Simulation summary

- AlSnTe3 in P-31m, +2% biaxial strain in the (0001) plane: DFT (LDA) lowest optical-branch frequency at the BZ center (negative for an imaginary mode) 31.39 cm⁻¹
- Rb2AcYS4 in P2/m: PET-MAD-S 1.6 (machine-learned potential) volume 30.0 A^3/atom
- Zr3Pt2RhZn3 in P-62m: DFT-PBEsol B_0 155 GPa
- MnTlSn in I4mm: sX-LDA maximum local spin moment 4.601 μB